Simulation summary

amorphous InGaZnO_x (In/Ga/Zn molar ratio 2/1/2), O atom (bonded to 2 In and 1 Zn at 1.90 to 2.08 Å), defect-free, quenched sample 5; HSE06 on r2SCAN geometries (remark: such values missed their lab check; a learned potential made the glass); NQCC C_Q for ¹⁷O 4.53 MHz
amorphous InGaO_x (In/Ga = 3/1), O atom (bonded to 4 In; 3.58 Å from the defect) at an O vacancy holding two H (charge +2; as one H on metal and a hydroxyl; the missing O was bonded to 4 In; nearest metals In at 2.2 Å, In at 2.2 Å, In at 2.2 Å, In at 2.7 Å and In at 3.8 Å); HSE06 on r2SCAN geometries (remark: such values missed their lab check; a learned potential made the glass); NQCC C_Q for ¹⁷O -1.05 MHz
amorphous GaZnO_x (Ga/Zn = 2/1), O atom (bonded to 1 Ga and 3 Zn; 3.83 Å from the defect) at an O vacancy (charge 0; the missing O was bonded to 3 Ga; nearest metals Ga at 1.6 Å, Ga at 1.7 Å, Zn at 3.4 Å, Zn at 3.4 Å and Ga at 3.5 Å); LAK on r2SCAN geometries (remark: such values missed their lab check; a learned potential made the glass; includes a lasting rearrangement of the glass); NQCC C_Q for ¹⁷O 0.72 MHz
amorphous In-Zn oxide (In:Zn = 1:3), O atom (bonded to 1 In and 3 Zn; 2.96 Å from the defect) at an O vacancy with one H 3.5 Å away (charge -1; as H on metal; the missing O was bonded to 1 In and 3 Zn; the metals nearest to the vacant site are Zn at 1.5 Å, Zn at 2.0 Å, Zn at 2.1 Å, In at 2.1 Å and In at 3.5 Å); HSE06 on r2SCAN geometries (remark: such values missed their lab check; a learned potential made the glass; it may ionize in a larger cell; metals trap two of the electrons, and in HSE06 such forms are almost never as stable as charge +1); NQCC C_Q for ¹⁷O -2.71 MHz
amorphous InGaZnO4 generated with a cooling rate of 270 K/ps, O atom (bonded to 3 Ga; 3.42 Å from the defect) at an O vacancy (charge +2; the missing O was bonded to 1 In and 2 Ga; nearest metals Ga at 2.0 Å, In at 2.1 Å, In at 2.8 Å, Ga at 3.0 Å and Ga at 3.1 Å); LAK on r2SCAN geometries (remark: such values missed their lab check; a learned potential made the glass); NQCC C_Q for ¹⁷O 6.14 MHz
amorphous GaZnO_x (Ga/Zn = 1/1), O atom (bonded to 2 Ga and 1 Zn; 3.06 Å from the defect) at an O vacancy (charge 0; the missing O was bonded to 2 Ga and 1 Zn; nearest metals Ga at 1.5 Å, Ga at 1.6 Å, Zn at 2.3 Å, Zn at 3.3 Å and Ga at 3.6 Å); HSE06 on r2SCAN geometries (remark: such values missed their lab check; a learned potential made the glass); NQCC C_Q for ¹⁷O 4.49 MHz
amorphous InGaO_x (In/Ga = 1/2), O atom (bonded to 1 In and 2 Ga at 1.84 to 2.05 Å), defect-free, quenched sample 6; r2SCAN meta-GGA (remark: such values missed their lab check; a learned potential made the glass); NQCC C_Q for ¹⁷O 5.13 MHz; quadrupolar asymmetry 0.60
amorphous InZnO_x (In/Zn = 1/2), O atom (bonded to 2 In and 2 Zn; to 2 In and 3 Zn without the defect; 3.40 Å from the defect) at interstitial H (charge +1; as a hydroxyl; nearest metals Zn at 2.3 Å, Zn at 2.5 Å, Zn at 2.5 Å, In at 2.6 Å and Zn at 2.7 Å); LAK on r2SCAN geometries (remark: such values missed their lab check; a learned potential made the glass; the sign means little, as η is near 1); NQCC C_Q for ¹⁷O -2.48 MHz
amorphous GaZnO_x (Ga/Zn = 1/2), O atom (neighbours Zn at 1.82 Å (which has 3 O), Zn at 1.93 Å (4 O), Zn at 1.95 Å (5 O); 3.61 Å from the defect) at an O vacancy (charge +2; the missing O was bonded to 2 Ga and 2 Zn; nearest metals Zn at 2.1 Å, Ga at 2.5 Å, Ga at 2.6 Å, Ga at 2.6 Å and Zn at 2.7 Å); HSE06 on r2SCAN geometries (remark: such values missed their lab check; a learned potential made the glass; the sign means little, as η is near 1); NQCC C_Q for ¹⁷O 4.30 MHz; quadrupolar asymmetry 0.95
amorphous GaZnO_x (Ga/Zn = 5/1), O atom (bonded to 3 Ga; 2.87 Å from the defect) at an O vacancy holding one H (charge +1; as H on metal; the missing O was bonded to 3 Ga; nearest metals Ga at 1.9 Å, Ga at 2.0 Å, Ga at 2.1 Å, Ga at 3.0 Å and Ga at 3.5 Å); r2SCAN meta-GGA (remark: such values missed their lab check; a learned potential made the glass); NQCC C_Q for ¹⁷O 4.16 MHz; quadrupolar asymmetry 0.32
amorphous InGaO_x (In/Ga = 1/1), O atom (bonded to 2 In and 1 Ga at 1.89 to 2.16 Å), defect-free, quenched sample 5; r2SCAN meta-GGA (remark: such values missed their lab check; a learned potential made the glass); NQCC C_Q for ¹⁷O 5.81 MHz; quadrupolar asymmetry 0.25
amorphous InGaZnO_x (In/Ga/Zn molar ratio 2/3/1), O atom (bonded to 2 In and 1 Ga; 3.47 Å from the defect) at interstitial H (charge +1; as a hydroxyl; nearest metals Ga at 2.6 Å, Zn at 2.6 Å, In at 2.7 Å, In at 2.7 Å and In at 2.7 Å); HSE06 on r2SCAN geometries (remark: such values missed their lab check; a learned potential made the glass; the structure isn't a minimum in HSE06; includes a lasting rearrangement of the glass); NQCC C_Q for ¹⁷O 4.53 MHz